First-principles data

compound  symmetry  method  result
MgVO3  No. 62  r2SCAN+U  electron effective mass 1.20 electron masses
K2PuW3O12  No. 166  r2SCAN+U  theoretical least direct gap 1.92 eV; theoretical band gap with spin-orbit coupling 1.57 eV
BaVN2  Cmce  r2SCAN  distance to the next valence band 0.24 eV
C3H10Cl2N2Pd  No. 57  r2SCAN+rVV10  quadrupole coupling size (Cl) 28.7 MHz; highest NQR line (Cl) 14.5 MHz
Sn3(AsO4)F3  No. 146  r2SCAN  energy above hull 163 meV/atom; cohesive energy 4.23 eV/atom; density 4.53 g/cm³; formation energy with spin-orbit coupling -1.798 eV/atom
Tl2Mn3F8  No. 12  r2SCAN+U  electron mass (at 6° from the normal to the bc plane) 0.42 m_e; electron mass (at 6° from c) 0.72 m_e; electron mass (along b) 1.5 m_e
Tl2ScPaTe4  No. 10  r2SCAN+rVV10  nearest neighbours (Sc–Te) 2.98 Å; nearest neighbours (Pa–Te) 3.09 Å; nearest neighbours (Tl–Te) 3.36 Å
Pd2Pt3Au  No. 12  r2SCAN  volume 15.5 Å³ per atom
KTlTcBr6  No. 163  r2SCAN+rVV10  energy above hull 90 meV/atom; cohesive energy 3.04 eV/atom; density 4.40 g/cm³; formation energy with spin-orbit coupling -0.932 eV/atom
α-Fe2O(PO4)  -  HSE06  theoretical least direct gap 1.99 eV
ZrTi2PtN  No. 123  r2SCAN  electrons per atom (filled shells, Zr 4d) 2.9; band centre from the Fermi level (filled shells, Zr 4d) -2.80 eV; electrons per atom (filled shells, Ti 3d) 2.7; band centre from the Fermi level (filled shells, Ti 3d) -2.13 eV; electrons per atom (filled shells, Pt 5d) 8.9; band centre from the Fermi level (filled shells, Pt 5d) -3.62 eV
VCrMnIr  No. 216  r2SCAN  reflectance (450 nm) 56 %; reflectance (550 nm) 58 %; reflectance (633 nm) 58 %; reflectance (650 nm) 58 %